Si2 Te1 in Cmcm, orthorhombic was studied in r2SCAN+D4, where its magnetization M equals 0.00 μB per atom.

alpha-Cu(IO<sub>3</sub>)<sub>2</sub> was studied in r2SCAN+U, where its magnetization M equals 0.00 μB per atom.

Ti5Pd4P4 in I4/m was studied in r2SCAN meta-GGA, where its magnetization M equals 0.00 μB per atom.

Ga4 O12 Pb3 in P-1, triclinic was studied in r2SCAN+rVV10, where its magnetization M equals 0.00 μB per atom.

Mg1 N2 Sn1 in Pmc2<sub>1</sub>, orthorhombic was studied in r2SCAN meta-GGA, where its magnetization M equals 0.00 μB per atom.

Within HSE06 hybrid DFT, As2 Pt1 in C2/c, monoclinic is found to have a magnetization M of 0.00 μB per atom.

Cd1 Rh1 Sr1 in P2<sub>1</sub>/c, monoclinic was studied in r2SCAN meta-GGA, where its magnetization M equals 0.00 μB per atom.

Within r2SCAN meta-GGA, In5 Sc3 in Cmmm, orthorhombic is found to have a magnetization M of 0.00 μB per atom.

Within r2SCAN meta-GGA, Cu3 Zn1 in P-6m2, hexagonal is found to have a magnetization M of 0.00 μB per atom.

B1 F4 Li1 in P3<sub>1</sub>21, trigonal was studied in r2SCAN meta-GGA, where its magnetization M equals 0.00 μB per atom.

Within r2SCAN+U, O4 Ti2 V1 in C2/c, monoclinic is found to have a magnetization M of 0.00 μB per atom.

Ag1 Al5 S8 in F-43m, cubic was studied in r2SCAN meta-GGA, where its magnetization M equals 0.00 μB per atom.

Within r2SCAN meta-GGA, PdAu2 in P-3m1 is found to have a magnetization M of 0.00 μB per atom.

Within r2SCAN+U, Li2 Mn1 O2 in P-3m1, trigonal is found to have a magnetization M of 0.00 μB per atom.

Within r2SCAN+rVV10, As1 Sc1 Te1 in Pnma, orthorhombic is found to have a magnetization M of 0.00 μB per atom.

Within r2SCAN meta-GGA, Ce1 H4 Mn1 in Cmcm, orthorhombic (remark: the magnetic order is undecided) is found to have a magnetization M of 0.00 μB per atom.